Compound; Case; Method; Remark; Average initial-state O 1s BE shift vs. the same atoms in the defect-free cell [eV]
non-crystalline In₂O₃; "12 O atoms (those within 4 Å of the defect) at interstitial H (charge -1; as H on metal; nearest metals In at 1.7 Å, In at 3.1 Å, In at 3.1 Å, In at 3.2 Å and In at 3.5 Å)"; r2SCAN meta-GGA; "not checked against measurements; a learned potential made the glass; usually not the lowest form at this charge; includes a lasting rearrangement of the glass; without the cell's charged background, about 0.2 eV higher per unit of positive charge"; -0.02
InGaZnO₄ (amorphous, quench rate = 3 K/ps); "14 O atoms (those within 4 Å of the defect) at an O vacancy (charge +2; the missing O was bonded to 1 In and 1 Ga; nearest metals In at 2.3 Å, Zn at 2.9 Å, Ga at 3.1 Å, In at 3.2 Å and In at 3.3 Å)"; r2SCAN meta-GGA; "not checked against measurements; a learned potential made the glass; includes a lasting rearrangement of the glass; without the cell's charged background, about 0.2 eV higher per unit of positive charge"; 0.19
amorphous In-Zn mixed oxide with a molar In-to-Zn ratio of 1:5; "11 O atoms (those within 4 Å of the defect) at an O vacancy holding one H (charge -1; as H on metal; the missing O was bonded to 2 In and 2 Zn; nearest metals Zn at 1.8 Å, Zn at 2.0 Å, In at 2.3 Å, In at 2.7 Å and Zn at 3.4 Å)"; r2SCAN meta-GGA; "not checked against measurements; a learned potential made the glass; it may ionize in a larger cell; metals trap two of the electrons, and in HSE06 such forms are almost never as stable as charge +1; without the cell's charged background, about 0.2 eV higher per unit of positive charge"; 0.00
amorphous In-Ga-Zn-O (In:Ga:Zn = 2:3:1); "11 O atoms (those within 4 Å of the defect) at an O vacancy (charge +2; the missing O was bonded to 2 In, 1 Ga and 1 Zn; nearest metals In at 2.3 Å, In at 2.6 Å, Zn at 2.7 Å, Ga at 2.7 Å and In at 3.4 Å)"; r2SCAN meta-GGA; "not checked against measurements; a learned potential made the glass; without the cell's charged background, about 0.2 eV higher per unit of positive charge"; 0.17
amorphous Ga-Zn mixed oxide with a molar Ga-to-Zn ratio of 2:1; "13 O atoms (those within 4 Å of the defect) at an O vacancy holding one H (charge +1; as H on metal; the missing O was bonded to 3 Ga; nearest metals Ga at 1.7 Å, Ga at 2.1 Å, Ga at 3.0 Å, Ga at 3.0 Å and Zn at 3.1 Å)"; r2SCAN meta-GGA; "not checked against measurements; a learned potential made the glass; without the cell's charged background, about 0.2 eV higher per unit of positive charge"; -0.01
amorphous In-Ga mixed oxide with a molar In-to-Ga ratio of 2:1; "13 O atoms (those within 4 Å of the defect) at an O vacancy holding one H (charge +1; as H on metal; the missing O was bonded to 4 In; nearest metals In at 2.0 Å, In at 2.3 Å, In at 2.4 Å, In at 2.5 Å and In at 3.3 Å)"; r2SCAN meta-GGA; "not checked against measurements; a learned potential made the glass; includes a lasting rearrangement of the glass; without the cell's charged background, about 0.2 eV higher per unit of positive charge"; 0.02
amorphous In-Zn mixed oxide with a molar In-to-Zn ratio of 2:1; "16 O atoms (those within 4 Å of the defect) at an O vacancy holding one H (charge -1; as H on metal; the missing O was bonded to 2 In and 1 Zn; nearest metals In at 1.4 Å, In at 2.0 Å, Zn at 3.1 Å, Zn at 3.2 Å and In at 3.7 Å)"; r2SCAN meta-GGA; "not checked against measurements; a learned potential made the glass; metals trap two of the electrons, and in HSE06 such forms are almost never as stable as charge +1; includes a lasting rearrangement of the glass; without the cell's charged background, about 0.2 eV higher per unit of positive charge"; -0.01